Nb3GaN6 [P1, triclinic], NSP calculation by r2SCAN meta-GGA -> ρ 5.73 g/cc, cohesion energy 5.98 eV per atom